DFT results

| Formula | Space group | System | Functional | Remark | Result | experimental value |
|---|---|---|---|---|---|---|
| InAl₄P₄N | R3m, rhombohedral | - | PBEsol | without LO-TO splitting | top zone-centre optical mode 685 1/cm | - |
| La2Ag2ZnHgGa4 | C222 | - | PBEsol | - | E_f -0.50 eV/atom | - |
| WV₂N | C2/m, monoclinic | - | r2SCAN | - | theoretical density 10.57 g cm⁻³; average nearest-neighbor distance 1.991 Å; length of lattice vector a 7.933 Å; lattice parameter b 4.296 Å; length of lattice vector c 2.789 Å; conventional unit-cell parameter β 97.62 ° | - |
| Cs₂CaH₄ | I4/mmm, tetragonal | - | HSE06 | - | computed lowest direct band-gap energy E_dir 4.112 eV | - |
| Hf₃Rh₂Pt | P4/mmm, tetragonal | - | PET-MAD-S 1.6 (machine-learned potential) | - | min. optical phonon freq. at Γ (imag. as negative) 13.42 1/cm | - |
| BaPdAlSi₂ | I4mm, tetragonal | - | r2SCAN | - | DOS within ~0.2 eV of EF 0.334 states/eV per atom | - |
| Zr₂TiAg | P4₂/mmc, tetragonal | - | EAM (force field) | - | stiffness matrix element C11 196.2 GPa; stiffness matrix element C12 55.51 GPa; stiffness matrix element C13 60.99 GPa; stiffness matrix element C33 210.3 GPa; stiffness matrix element C44 12.12 GPa | - |
| ScHf2Zr2 | C2/m | - | PBEsol | - | DOS within ~0.4 eV of EF 1.387 states/eV per atom; GH 38.68 GPa; isotropic Young's modulus in the Voigt–Reuss–Hill (VRH) scheme 101.7 GPa; highest phonon frequency at q = 0 for the cell used in the calculation 200.7 1/cm; ScZr₄–ScHf₄ mixing energy (I4/m endmembers as reference) -0.625 meV/atom; ν_VRH 0.314 | - |
| TiNbRu₄Al₂ | P4/mmm, tetragonal | - | PBEsol | - | mean atomic volume 14.0 Å^3/atom | - |
| Ga₂O₃ (gallium oxide) | R-3, rhombohedral | - | evGW@r²SCAN | - | computed lowest direct band-gap energy E_dir 5.722 eV | Ga2O3 (β, C2/m): smallest direct gap = 4.9 eV (ARPES) |
| SrAg₃Ga₂ | P6/mmm, hexagonal | - | r2SCAN | - | theoretical density 7.308 g cm⁻³; average nearest-neighbor distance 2.830 Å; length of lattice vector a 5.789 Å; length of lattice vector c 4.311 Å; ⟨d⟩ from the Ag site to its 8 NNs 2.811 Å | - |
| SrLa₂S₂F₄ | I4/mmm, tetragonal | -0.5% isotropic strain within the (001) plane | HSE06 | - | out-of-plane strain normal to (001) 0.448 % | - |
| La₂CuZn | R3m, rhombohedral | - | r²SCAN+D3(BJ) | - | min. optical phonon freq. at Γ (imag. as negative) 98.88 1/cm | - |
| CsKCd₂P₂ | P-3m1, trigonal | - | PET-OMat-S (machine-learned potential) | - | GH 17.53 GPa; isotropic Young's modulus in the Voigt–Reuss–Hill (VRH) scheme 43.30 GPa; stiffness matrix element C11 76.52 GPa; stiffness matrix element C12 26.85 GPa; stiffness matrix element C13 7.71 GPa; stiffness matrix element C33 34.32 GPa | - |
| Ag₂H₆As₂IBr | Pm, monoclinic | - | r2SCAN | without LO-TO splitting | top zone-centre optical mode 2256 1/cm | - |
| Ag₂BiGaS₄ | I-4, tetragonal | - | r²SCAN+D3(BJ) | - | computed band gap 1.77 eV | - |